DFT results

Task: estimate the DFT-r2SCAN result for SrSbF7 [P-1].
Answer: vib. free energy (50 K) 52 meV/atom, vib. free energy (100 K) 49 meV/atom, vib. free energy (200 K) 34 meV/atom, vib. free energy (298 K) 11 meV/atom, vib. free energy (600 K) -99 meV/atom and vib. free energy (1000 K) -303 meV/atom

Task: estimate the DFT-r2SCAN result for Mg4Sb2O9 [P-3c1].
Answer: vib. free energy (50 K) 75 meV/atom, vib. free energy (100 K) 74 meV/atom, vib. free energy (200 K) 69 meV/atom, vib. free energy (298 K) 56 meV/atom, vib. free energy (600 K) -15 meV/atom and vib. free energy (1000 K) -165 meV/atom

Q: What does r2SCAN+U give for alpha-VO4Te?
A: The vib. free energy (50 K) is 70 meV/atom, the vib. free energy (100 K) is 68 meV/atom, the vib. free energy (200 K) is 60 meV/atom, the vib. free energy (298 K) is 44 meV/atom, the vib. free energy (600 K) is -40 meV/atom and the vib. free energy (1000 K) is -206 meV/atom.

Task: estimate the DFT-r2SCAN result for AlAgSeS [I212121].
Answer: vib. free energy (50 K) 36 meV/atom, vib. free energy (100 K) 30 meV/atom, vib. free energy (200 K) 9 meV/atom, vib. free energy (298 K) -22 meV/atom, vib. free energy (600 K) -159 meV/atom and vib. free energy (1000 K) -399 meV/atom

Q: What does r2SCAN+U give for CaMn2O4 [Pbcm]?
A: The vib. free energy (50 K) is 66 meV/atom, the vib. free energy (100 K) is 65 meV/atom, the vib. free energy (200 K) is 57 meV/atom, the vib. free energy (298 K) is 43 meV/atom, the vib. free energy (600 K) is -39 meV/atom and the vib. free energy (1000 K) is -204 meV/atom.

Q: What does DFT-r2SCAN give for InF3 [R-3c]?
A: The vib. free energy (50 K) is 48 meV/atom, the vib. free energy (100 K) is 45 meV/atom, the vib. free energy (200 K) is 31 meV/atom, the vib. free energy (298 K) is 8 meV/atom, the vib. free energy (600 K) is -103 meV/atom and the vib. free energy (1000 K) is -307 meV/atom.

Q: What does DFT-r2SCAN give for Cu6Fe2SnS8 [P-4m2]?
A: The vib. free energy (50 K) is 37 meV/atom, the vib. free energy (100 K) is 33 meV/atom, the vib. free energy (200 K) is 16 meV/atom, the vib. free energy (298 K) is -12 meV/atom, the vib. free energy (600 K) is -137 meV/atom and the vib. free energy (1000 K) is -363 meV/atom.

Q: What does r2SCAN+U give for CaV2O9P2 [Pnma]?
A: The vib. free energy (50 K) is 88 meV/atom, the vib. free energy (100 K) is 87 meV/atom, the vib. free energy (200 K) is 80 meV/atom, the vib. free energy (298 K) is 66 meV/atom, the vib. free energy (600 K) is -7 meV/atom and the vib. free energy (1000 K) is -156 meV/atom.

Task: estimate the DFT-r2SCAN result for NdNiAl [P-62m].
Answer: vib. free energy (50 K) 29 meV/atom, vib. free energy (100 K) 24 meV/atom, vib. free energy (200 K) 3 meV/atom, vib. free energy (298 K) -28 meV/atom, vib. free energy (600 K) -169 meV/atom and vib. free energy (1000 K) -414 meV/atom

Q: What does DFT-r2SCAN give for Sr3Cu2Fe2O5Se2 [I4/mmm]?
A: The vib. free energy (50 K) is 42 meV/atom, the vib. free energy (100 K) is 39 meV/atom, the vib. free energy (200 K) is 22 meV/atom, the vib. free energy (298 K) is -4 meV/atom, the vib. free energy (600 K) is -125 meV/atom and the vib. free energy (1000 K) is -344 meV/atom.

Q: What does r2SCAN+U give for Mn2MgF6 [P42/mnm]?
A: The vib. free energy (50 K) is 50 meV/atom, the vib. free energy (100 K) is 48 meV/atom, the vib. free energy (200 K) is 37 meV/atom, the vib. free energy (298 K) is 16 meV/atom, the vib. free energy (600 K) is -85 meV/atom and the vib. free energy (1000 K) is -278 meV/atom.

Task: estimate the r2SCAN+rVV10 result for C12H14N4S2 [P-1].
Answer: vib. free energy (50 K) 213 meV/atom, vib. free energy (100 K) 211 meV/atom, vib. free energy (200 K) 206 meV/atom, vib. free energy (298 K) 197 meV/atom, vib. free energy (600 K) 152 meV/atom and vib. free energy (1000 K) 56 meV/atom

Task: estimate the DFT-r2SCAN result for Fe2Al3Si [Fd-3m].
Answer: vib. free energy (50 K) 49 meV/atom, vib. free energy (100 K) 48 meV/atom, vib. free energy (200 K) 39 meV/atom, vib. free energy (298 K) 21 meV/atom, vib. free energy (600 K) -75 meV/atom and vib. free energy (1000 K) -260 meV/atom

Q: What does r2SCAN+rVV10 give for TaTl3Se4 [I-43m]?
A: The vib. free energy (50 K) is 14 meV/atom, the vib. free energy (100 K) is 3 meV/atom, the vib. free energy (200 K) is -35 meV/atom, the vib. free energy (298 K) is -85 meV/atom, the vib. free energy (600 K) is -281 meV/atom and the vib. free energy (1000 K) is -600 meV/atom.

Q: What does DFT-r2SCAN give for Cr2CuS4 [Fd-3m]?
A: The vib. free energy (50 K) is 44 meV/atom, the vib. free energy (100 K) is 42 meV/atom, the vib. free energy (200 K) is 30 meV/atom, the vib. free energy (298 K) is 8 meV/atom, the vib. free energy (600 K) is -99 meV/atom and the vib. free energy (1000 K) is -300 meV/atom.

Task: estimate the DFT-r2SCAN result for MoZnN2 [P63/mmc].
Answer: vib. free energy (50 K) 70 meV/atom, vib. free energy (100 K) 69 meV/atom, vib. free energy (200 K) 61 meV/atom, vib. free energy (298 K) 46 meV/atom, vib. free energy (600 K) -34 meV/atom and vib. free energy (1000 K) -196 meV/atom

Q: What does r2SCAN+rVV10 give for AlBiCl6 [P21/c]?
A: The vib. free energy (50 K) is 32 meV/atom, the vib. free energy (100 K) is 26 meV/atom, the vib. free energy (200 K) is 3 meV/atom, the vib. free energy (298 K) is -31 meV/atom, the vib. free energy (600 K) is -177 meV/atom and the vib. free energy (1000 K) is -429 meV/atom.

Task: estimate the r2SCAN+rVV10 result for FeC6H2O4N2·2H2O [P-1].
Answer: vib. free energy (50 K) 177 meV/atom, vib. free energy (100 K) 176 meV/atom, vib. free energy (200 K) 170 meV/atom, vib. free energy (298 K) 160 meV/atom, vib. free energy (600 K) 107 meV/atom and vib. free energy (1000 K) -4 meV/atom

Q: What does r2SCAN+U give for PtFeNa4O6 [C2]?
A: The vib. free energy (50 K) is 58 meV/atom, the vib. free energy (100 K) is 57 meV/atom, the vib. free energy (200 K) is 48 meV/atom, the vib. free energy (298 K) is 31 meV/atom, the vib. free energy (600 K) is -58 meV/atom and the vib. free energy (1000 K) is -234 meV/atom.

Task: estimate the DFT-r2SCAN result for AlMg14CuO16 [P4/mmm].
Answer: vib. free energy (50 K) 72 meV/atom, vib. free energy (100 K) 72 meV/atom, vib. free energy (200 K) 67 meV/atom, vib. free energy (298 K) 55 meV/atom, vib. free energy (600 K) -16 meV/atom and vib. free energy (1000 K) -166 meV/atom

Q: What does DFT-r2SCAN give for BiPd [P63/mmc]?
A: The vib. free energy (50 K) is 16 meV/atom, the vib. free energy (100 K) is 7 meV/atom, the vib. free energy (200 K) is -24 meV/atom, the vib. free energy (298 K) is -68 meV/atom, the vib. free energy (600 K) is -246 meV/atom and the vib. free energy (1000 K) is -543 meV/atom.

Task: estimate the DFT-r2SCAN result for trigonal Y2O2S.
Answer: vib. free energy (50 K) 53 meV/atom, vib. free energy (100 K) 52 meV/atom, vib. free energy (200 K) 42 meV/atom, vib. free energy (298 K) 24 meV/atom, vib. free energy (600 K) -72 meV/atom and vib. free energy (1000 K) -256 meV/atom

Q: What does DFT-r2SCAN give for orthorhombic perovskite TmLaO3?
A: The vib. free energy (50 K) is 51 meV/atom, the vib. free energy (100 K) is 48 meV/atom, the vib. free energy (200 K) is 35 meV/atom, the vib. free energy (298 K) is 13 meV/atom, the vib. free energy (600 K) is -93 meV/atom and the vib. free energy (1000 K) is -291 meV/atom.

Q: What does r2SCAN+rVV10 give for α-ZnCl2?
A: The vib. free energy (50 K) is 31 meV/atom, the vib. free energy (100 K) is 26 meV/atom, the vib. free energy (200 K) is 4 meV/atom, the vib. free energy (298 K) is -28 meV/atom, the vib. free energy (600 K) is -170 meV/atom and the vib. free energy (1000 K) is -417 meV/atom.